Simulation summary

Crystal & System & Method & Remark & E$_B$(Ge 3d5/2) (adsorbate-free surface E$_{vac}$ = 0, calibrated to one experimental line) [eV] & XPS chemical shift of Ge 3d5/2 from the substrate component [eV] \\
\hline
pristine p(2×2)-reconstructed Ge(100) with buckled dimers & surface Ge atom (bonded to H and 3 Ge; 0.5 Å below the adsorbate-free surface's top heavy atom) beside the adsorbed product of the step H2O → OH* + H* (H2O dissociates at a bond to H), 0.78 nm⁻² coverage & HSE06 ΔSCF on r2SCAN+rVV10 geometries & a 3p hole stands in for the 3d one; the product may have lower forms & 33.84 & 0.02 \\